We ran PBEsol on HSE06 geometries on a $\mathrm{Cd_{Zr}}$ center in monoclinic ZrO$_2$ (space group P2$_1$/c) (charge -1, spin 1/2, about C1 symmetry, nucleus: Zr with 7 O at 2.10 to 2.17 Å, 2.1 Å from the atom with the most spin) (remark: this charge is never the stable one) and found that its C$_Q$(⁹¹Zr) is -35.6 MHz and its Voronoi spin population of the atom is -0.014 electrons.